Computed values

rSCAN gives Nb1 W1 in No. 221 (remark: doubtful: it includes the strain energy of another functional's geometry) a mixing energy relative to Nb and W in the Im-3m structure of -40.28 meV per atom.